Task: estimate the LAK result for Al2TaZr3C2 [P3m1] (+1.5% strain applied along the [0001] axis).
Answer: average DOS within approximately ±0.2 eV of the Fermi level 0.329 states/eV per atom

Task: estimate the DFT (PBEsol) result for tetragonal PbTiO3 [P4mm].
Answer: computed E_gap 1.7 eV

Q: What does DFT (LDA) give for ordered Ba0.5Sr0.5WO4 [I-4]?
A: The formation energy per atom is -3.1 eV per atom.

Task: estimate the rVV10 result for ScSnGeSbSe5 [P3m1] (-2% biaxial strain in the (0001) plane).
Answer: ΔE vs. the undeformed cell 6.174 meV/atom and mean in-plane stress (negative in compression) -1.931 GPa